{"formula": "As₂Ga₂InSb", "sg": "Cm", "xc": "r2SCAN+D4", "ΔE_f [eV atom⁻¹]": -0.33}
{"formula": "Ti5WRu4", "sg": "P4/mmm", "case": "neutral Ti vacancy (site 1 of 3), 40-atom cell", "xc": "DFT-PBEsol", "density of states within about 0.4 eV of the Fermi energy [states/eV per atom]": 0.596}
{"formula": "CaAlTaO5", "sg": "C2/c", "case": "Cd substituting for Al, 1 in 4", "xc": "DFT-PBEsol", "total spin magnetic moment of the cell [μ_B]": 0.999, "maximum local spin moment [μ_B]": 0.201}
{"formula": "C₃Hf₄N₃Zr₂", "sg": "Pmm2", "case": "neutral Va_N defect (site 2 of 3), 24-atom supercell", "xc": "DFT-HSE06", "density of states within about 0.4 eV of the Fermi energy [states/eV per atom]": 0.221}
{"formula": "BaGa", "sg": "R-3m", "xc": "HISS", "remark": "doubtful", "theoretical widest gap in the density of states around E_F [eV]": 0.309, "theoretical gap between the highest occupied and lowest unoccupied levels [eV]": 0.309}
{"formula": "Br₂ORb₄ (100)", "sg": "I4/mmm", "case": "13.5-Å-thick slab", "xc": "DFT-PBEsol", "CBM depth below vacuum [eV]": 1.68}
{"formula": "STe₇W₄", "sg": "P1", "xc": "DFT-HSE06", "theoretical widest gap in the density of states around E_F [eV]": 1.037, "theoretical gap between the highest occupied and lowest unoccupied levels [eV]": 1.037}
{"formula": "GaHgITe", "sg": "P3m1", "case": "ultrathin sheet, 3-layer", "xc": "r2SCAN+D3(BJ)", "hole effective mass (harmonic mean over directions) [m₀]": 3.349}